Simulation summary

orthorhombic MgCd₂SSe₂ [Cmc2₁], (1 0 0) face, 12.6 Å film
functional: HSE06 hybrid DFT
E_vac − E_VBM: 6.8 eV

BaAgP [P63/mmc], (11-20) surface, 4.4 Å film
functional: HSE06 hybrid DFT
E_vac − E_VBM: 3.3 eV

tetragonal InBN₂ [I-42d], (1 1 0) face, 4.8 Å film
functional: DFT (PBEsol)
E_vac − E_VBM: 4.7 eV

orthorhombic PtOF₂ [Pca2₁], sheet, 1 layer
functional: DFT-LDA
E_vac − E_VBM: 9.2 eV

Mo₂Se₃Te, neutral point defect V_Te in a sheet, 36-atom cell
functional: r2SCAN meta-GGA
remark: doubtful
E_vac − E_VBM: 5.6 eV

orthorhombic Si₂GeSn [Fmm2], (1 0 0) face, 12.1 Å film, hydrogen-capped
functional: mTASK
E_vac − E_VBM: 4.6 eV

ScAlO₃, (010) film, about 8 Å thick (on the ordered crystal's own axes), with Ga for the outermost Sc
functional: SOGGA
E_vac − E_VBM: 6.3 eV

CdZn2S3 [Imm2], (100) surface, 7.7 Å film
functional: r2SCAN+D4
E_vac − E_VBM: 6.3 eV

rhombohedral KNaHg₂Br₆ [R-3], (11-20) face, 14.2 Å film
functional: HSE12+SOC
E_vac − E_VBM: 7.6 eV

tetragonal AlTiTaO₆ [P4₂nm], (1 0 0) face, 9.2 Å film
functional: HSE06 hybrid DFT
E_vac − E_VBM: 9.0 eV

AuGaBrI3 [P1], sheet, 1 layer
functional: DFT-LDA
remark: doubtful
E_vac − E_VBM: 6.5 eV

Bi₄Sb₂SeTe₈, sheet
functional: DFT-LDA
E_vac − E_VBM: 5.4 eV

orthorhombic GaAlNAs [Pmn2₁], (1 0 0) face, 13.9 Å film
functional: r2SCAN meta-GGA
E_vac − E_VBM: 5.0 eV

monoclinic PdAgF₄ [P2₁/c], (0 0 1) face, 11.2 Å film
functional: DFT (PBEsol)
E_vac − E_VBM: 6.8 eV

tetragonal Si₄CGe₃ [I-42m], (1 0 0) face, 10.5 Å film
functional: r2SCAN meta-GGA
E_vac − E_VBM: 5.0 eV

orthorhombic Al₅AsSb₄ [Imm2], (1 0 0) face, 6.4 Å film
functional: r2SCAN+rVV10
E_vac − E_VBM: 5.3 eV

monoclinic VNbO₄ [C2/m], (1 1 0) face, 7.3 Å film
functional: HSE06 hybrid DFT
E_vac − E_VBM: 6.2 eV

orthorhombic CaAs₂ [Pnma], (0 1 0) face, 9.4 Å film
functional: DFT-LDA
E_vac − E_VBM: 4.2 eV

cubic SrSnF₆ [Fm-3m], (0 0 1) face, 4.4 Å film
functional: r2SCAN meta-GGA
E_vac − E_VBM: 9.1 eV

Ca₂MnBr₆, neutral point defect V_Ca in a sheet, 27-atom cell
functional: r2SCAN meta-GGA
E_vac − E_VBM: 7.1 eV

monoclinic BaAgBiS₃ [P2₁/m], (0 0 1) face, 8.8 Å film
functional: DFT (PBEsol)
E_vac − E_VBM: 5.3 eV

triclinic Si₂Te₂I [P-1], sheet, 2 layers
functional: r2SCAN+D3(BJ)
E_vac − E_VBM: 5.0 eV

orthorhombic KGaH₂ [Cmcm], (0 0 1) face, 4.5 Å film
functional: DFT-LDA
E_vac − E_VBM: 3.1 eV

TiO2, (001) film, about 7 Å thick
functional: HSE06 hybrid DFT
E_vac − E_VBM: 6.6 eV